Simulation summary

| Crystal | Space group | Case | Method | Remark | Result | experiment |
|---|---|---|---|---|---|---|
| SrPuO4 | R-3m | S substituting for O (4-fold site), 1 in 16 | DFT (PBEsol) | - | a-axis lattice constant 3.917 angstrom; mean nearest-neighbor distance dNN of the dopant site 2.374 angstrom; relative variation of the volume per atom 5.285 % | - |
| tetragonal Ca2Pt3AuGe4 (calcium platinum gold germanide) | No. 115 | - | hybrid DFT (HSE06) | - | density of states within about 0.4 eV of the Fermi energy 0.331 states/eV per atom | - |
| IrPtSi | F-43m | - | vdW-DF | doubtful: it includes the strain energy of another functional's geometry | heat of formation -0.47 eV/atom | - |
| Sr3TiO5 | I4/mcm | Rb substituting for Sr (10-fold site), 1 in 12 | DFT (PBEsol) | - | substitution energy E_sub 3.48 eV | - |
| delta-WN | P-6m2 | La substituting for W, 1 in 18 | hybrid DFT (HSE06) | - | density of states within about 0.4 eV of the Fermi energy 0.159 states/eV per atom | - |
| tetragonal La2Cr2CSi2 | No. 139 | - | hybrid DFT (HSE06) | - | density of states within about 0.4 eV of the Fermi energy 0.415 states/eV per atom | - |
| monoclinic intermetallic Mg4Pt2Ga3 | No. 12 | - | DFT (PBEsol) | - | Debye temperature derived from elastic moduli 300.2 K | - |
| orthorhombic Cu5AuAg2In6Sn2 | No. 42 | - | DFT (PBEsol) | - | E_mix (ref. Au3AgIn3Sn and Cu3AgIn3Sn, both Pmm2) 8.334 meV atom⁻¹ | - |
| WC-type MoP | - | F atom occupying a P lattice site, dopant: F, 12.5% | TM | - | density of states within about 0.4 eV of the Fermi energy 0.450 states/eV per atom | - |
| tetragonal intermetallic Nb2Ir2In | No. 127 | (100) slab, 11.5 Å thick film | r²SCAN+D3(BJ)-ATM | - | workfunction 4.19 eV | - |
| trigonal intermetallic LaPtSn | No. 157 | neutral La-site vacancy, 27 atoms per supercell | DFT (r2SCAN) | - | density of states within about 0.4 eV of the Fermi energy 0.376 states/eV per atom | - |
| tetragonal Sr2PdAg3Sb4 (strontium palladium silver antimonide) | No. 115 | - | DFT (r2SCAN) | - | heat of formation -0.54 eV/atom | - |
| monoclinic Ca5ZnO6 (calcium zinc oxide) | No. 12 | Bi atom occupying a Zn lattice site, 1 of 4 replaced | DFT (PBEsol) | - | substitution energy E_sub 2.54 eV | - |
| tetragonal intermetallic InMn2Rh3 | No. 123 | - | optB88-vdW | - | total magnetic moment per atom 1.40 μ_B/atom | - |
| trigonal GaAl4BN6 | No. 143 | C atom occupying a N lattice site (site 1 of 4), 1 of 18 replaced | WC | - | total spin magnetic moment of the cell 1 Bohr magnetons; maximum local spin moment 0.260 Bohr magnetons | - |
| TaWS4 | Pmmn | sheet, 1 layer | rev-vdW-DF2 | - | workfunction 6.03 eV | - |
| orthorhombic Tl2PdClBr3 | No. 38 | (010) slab, 20.2 Å thick film | DFT (PBEsol) | - | γ_surf 0.17 J/m² | - |
| cubic intermetallic VRu3 | No. 221 | (111) slab, 6.5 Å thick film | rMS-RPBEl | - | density of states within about 0.2 eV of the Fermi energy 1.349 states/eV per atom | - |
| orthorhombic intermetallic Co2Pt2Cu | No. 44 | (010) slab, 5.4 Å thick film | GAM | - | workfunction 4.76 eV | - |
| tetragonal MnNi14As (manganese nickel arsenide) | No. 123 | neutral O interstitial, 32 atoms per supercell | r²SCAN+rVV10 | - | density of states within about 0.4 eV of the Fermi energy 1.003 states/eV per atom; spin polarisation of the electronic states near the Fermi level -62.40 %; total spin magnetic moment of the cell 25.37 Bohr magnetons; maximum local spin moment 3.670 Bohr magnetons | - |
| orthorhombic GaSe (gallium selenide) | No. 63 | - | rev-vdW-DF2 | - | a-axis lattice constant 3.790 angstrom; b-axis length 6.561 angstrom; c-axis lattice parameter 16.09 angstrom; density ρ 4.936 g/cm³; mean nearest-neighbour (NN) spacing 2.469 angstrom; mean separation ⟨d⟩ between selenium and its 3 closest neighbors 2.486 angstrom | GaSe (hexagonal (lamellar)): density = 5.01 g/cm³ |
| monoclinic ZrSi2O6 | No. 15 | (001) slab, 5.1 Å thick film | hybrid DFT (HSE06) | - | theoretical direct band gap 5.304 eV | - |
| BaCuAs | I41md | (110) surface, 7.8 Å film | DFT (PBEsol) | - | EA 2.94 eV | - |
| elpasolite K2NaCrF6 | - | (110) slab, 8.8 Å thick film | hybrid DFT (HSE06) | - | E_vac − E_VBM 7.00 eV | - |